Formula, Symmetry, System, Method, Remark, Result
Sc5IrZn4, P4/mmm, 193Ir Mössbauer spectrum, DFT-r2SCAN, -, quadrupole splitting (Ir) -1.15 mm/s; field gradient Vzz (Ir) -7.48 ×10²¹ V/m²; field gradient's asymmetry (Ir) 0.00
a-O63.64La18.18Si18.18, -, Ag in an interstitial position, DFT-HSE06, this method missed its lab check; a learned potential made the glass, standard deviation over sites of the vertical level above valence band (charge +2 to +1) 0.17 eV; standard deviation over sites of the vertical level above valence band (charge 0 to +1) 0.39 eV; standard deviation over sites of the vertical level above valence band (charge 0 to -1) 0.29 eV; standard deviation over sites of the vertical level above valence band (charge -1 to 0) 0.63 eV
6H-cadmium iodide, P-3m1, holes, HSE06+SOC, -, Seebeck coefficient at 900 K (doping 1e+18 per cm³) 766 μV/K; Seebeck coefficient at 900 K (doping 1e+19 per cm³) 568 μV/K; Seebeck coefficient at 900 K (doping 1e+20 per cm³) 372 μV/K; Seebeck coefficient at 900 K (doping 1e+21 per cm³) 190 μV/K
monoclinic Zr2Cr3Mn, C2/m, -, r2SCAN+SOC, -, magnetic anisotropy constant 0.12 MJ/m³; magnetic anisotropy energy 0.019 meV per magnetic atom
hexagonal La3Ir2In3, P-62m, -, DFT-r2SCAN, -, quadrupole coupling size (Ir) 556 MHz; highest NQR line (Ir) 278 MHz
orthorhombic ScMnFe, Imma, -, r2SCAN+SOC, -, "orbital moments (spins along c, Mn) 0.010 μB; orbital moments (spins along c, Fe) 0.050 μB; orbital moments (spins along b, Mn) 0.008 μB; orbital moments (spins along b, Fe) 0.046 μB"
AuSe4S2Cl2, P-1, -, r2SCAN+rVV10, -, field gradient Vzz (Au) 22.1 ×10²¹ V/m²; field gradient's asymmetry (Au) 0.11; quadrupole coupling size (Au) 292 MHz; highest NQR line (Au) 146 MHz
ZrO2, Pca21, "K on Zr's site, in the growth that favours it most", r2SCAN with HSE06 band edges, -, formation energy with Fermi level in mid gap 1.60 eV